With r²SCAN+SOC, we obtain for neutral Ru on the Ga site in Ru2PtGa4 (space group I4/mmm) (28-site supercell, all Δμ = 0 relative to the elemental phases) (remark: doubtful: it includes the strain energy of another functional's geometry) an energy of formation of 1.95 eV. With PET-OMat-S (machine-learned potential), we obtain for a neutral S vacancy (next to 2 Cd and 2 Zn) in CdZn3S2Te2 (space group Pm) (32-atom cell, from the pure elements) an energy of formation of 2.59 eV. Calculations on a neutral Se monovacancy (site 4 of 5) in a sheet of Ga6Se5S (36-site supercell, all Δμ = 0 relative to the elemental phases) with SevenNet-l3i5 (machine-learned potential) (remark: doubtful: this method may have relaxed the cell to another structure than the given one) yield an energy of formation of 2.06 eV. Calculations on a neutral I-on-Te antisite (site 3 of 7) in As5Te7I (space group P1) (26-atom cell, from the pure elements) with HSE06+D3(BJ) (remark: doubtful: it includes the strain energy of another functional's geometry) yield an energy of formation of 0.14 eV. Calculations on a neutral Ag monovacancy (site 2 of 4) in Ag7Cu (space group P4/mmm) (32-atom supercell, Cu-rich conditions) with r²SCAN+SOC (remark: doubtful: it includes the strain energy of another functional's geometry) yield an energy of formation of 0.86 eV. Calculations on a neutral P monovacancy in NaGeP (space group R3m) (48-site supercell, all Δμ = 0 relative to the elemental phases) with DFT-r2SCAN yield an energy of formation of 2.58 eV. Calculations on a neutral Hf monovacancy in MgHfPt2Sb2 (space group Fdd2) (24-site supercell, all Δμ = 0 relative to the elemental phases) with rev-vdW-DF2 (remark: doubtful: it includes the strain energy of another functional's geometry) yield an energy of formation of 2.97 eV. With DFT-PBEsol, we obtain for a neutral Mg monovacancy in MgCd2ZnTe4 (space group Pmm2) (32-site supercell, all Δμ = 0 relative to the elemental phases) an energy of formation of 3.43 eV. Calculations on a neutral Se monovacancy (site 1 of 3) in Mo3VSe3Te5 (space group P3m1) (36-site supercell, all Δμ = 0 relative to the elemental phases) with SevenNet-0 (machine-learned potential) (remark: doubtful: it includes the strain energy of another functional's geometry) yield an energy of formation of 1.06 eV. With MACE-MPA-0 (machine-learned potential), we obtain for a neutral Se monovacancy (site 2 of 4) in Mo3VSe8 (space group Pmm2) (24-site supercell, all Δμ = 0 relative to the elemental phases) (remark: doubtful: it includes the strain energy of another functional's geometry) an energy of formation of 2.08 eV. With PET-MAD-S 1.6 (machine-learned potential), we obtain for a neutral Al monovacancy (next to 1 Al, 2 As and 4 Sb) in Al2AsSb (space group Cm) (32-site supercell, all Δμ = 0 relative to the elemental phases) an energy of formation of 0.40 eV. With optB88-vdW, we obtain for a neutral interstitial Cu atom in NaLa2TlTe4 (space group P2/m) (32-site supercell, all Δμ = 0 relative to the elemental phases) (remark: doubtful: it includes the strain energy of another functional's geometry) an energy of formation of 1.35 eV.